Calculated properties

[optB88-vdW] PbS2Sn (space group Amm2), +1% biaxial strain in the (001) plane: electron effective mass m* = 0.22 m_e
[PBEsol] Ni7Pd2 (space group P-62m): K_0 = 210 GPa
[PET-OMat-S (machine-learned potential)] AgCu2In4 (space group R-3m): arithmetic mean of the Voigt and Reuss shear moduli = 17.66 GPa, Young's modulus E in the Hill approximation = 47.81 GPa, elastic tensor component C11 = 73.05 GPa, elastic tensor component C12 = 46.65 GPa, elastic tensor component C13 = 41.17 GPa, elastic tensor component C33 = 87.27 GPa
[SevenNet-l3i5 (machine-learned potential)] TaCr3Al2C2 (space group P3m1): formation energy from the elements = -0.28 eV per atom
[PET-MAD-S 1.6+D3(BJ) (machine-learned potential)] Al2Ca2Te5 (space group P-3m1): atomic volume = 32.5 Å³/atom
[r2SCAN+rVV10] Be2Mg3Se2Te3 (space group R3m), -1% biaxial strain in the (0001) plane: calculated bandgap = 1.85 eV
[MS-PBEl] GaO3Sb (space group Pnma): energy at which optical absorption first reaches 10 per micrometre = 2.785 eV, 589 nm reflectivity = 23.30 %, index of refraction n for 589 nm light = 2.867, extinction coefficient k at 589 nm = 0.001, index of refraction n for 193 nm light = 2.168, extinction coefficient k at 193 nm = 1.801
[CHGNet 0.3.0+D3(BJ) (machine-learned potential)] CdI2-type HfS2, -2% uniaxial strain along [0001]: strain energy E_s = 0.805 meV atom⁻¹, axial stress under uniaxial loading (tensile positive) = -0.666 GPa
[SCAN0] kesterite-type CdCu2Se4Sn: calculated minimum direct energy gap = 1.262 eV; vs observed: CdCu2Se4Sn (I-42m): band gap = 0.9 eV
[r²SCAN] Fe3NiO6 (space group Cmmm), -1.5% uniaxial strain along [001]: atomic volume = 10.2 Å³/atom
[PET-OMat-S (machine-learned potential)] Mg2HfAu2Ga2 (space group R-3m): K_0 = 86 GPa
[PBEsol] La2NiZnO6 (space group R-3): electron effective mass m* = 1.78 m_e
[AM05] LiScPdGe (space group P-43m), -1.5% biaxial strain in the (111) plane: calculated bandgap = 0.00 eV
[RPA@r2SCAN] CsNa2O4V (space group I-42m): formation energy from the elements = -2.28 eV per atom
[LDA+U] Ca2Cu2O2S2Zn (space group I4/mmm): atomic volume = 13.2 Å³/atom
[PBEsol] Ba2O5Y2 (space group P2_1/c): extinction coefficient k at 589 nm = 0.000